DFT results

With r2SCAN on r2SCAN+rVV10 geometries, we obtain for a C atom (in C3H9O3Si; bonded to 3 H and Si; one of 2 alike) of the adsorbed product of the step O-SiMe3* + O3 → O-SiMe2(OOOMe)* (earlier: SiMe3(NMe2) binds at O-H and loses NMe2 as HNMe2) on α-cristobalite SiO2(101) with 4.9 single silanols per nm² (coverage 0.61 per nm²) (remark: the product may have lower forms) a Q_Bader of C (ground state) of -0.84 e, a Bader charge of C with the core hole (hole charge included) of -1.43 e, a core-hole-induced increase in the adsorbate's Bader electron count (overestimates CT) of 0.08 and an initial-state C 1s CLS range over like atoms (max − min) of 0.15 eV.
With r2SCAN on r2SCAN+rVV10 geometries, we obtain for a C atom (bonded to 3 F and C; C-F 1.35 Å, C-C 1.52 Å) of intact adsorbed hexafluoroacetylacetone (enol) on bare Ru(0001) slab (adsorbate coverage of 0.99 per nm²) a Q_Bader of C (ground state) of 1.80 e, a Bader charge of C with the core hole (hole charge included) of 0.82 e and a core-hole-induced increase in the adsorbate's Bader electron count (overestimates CT) of 0.66.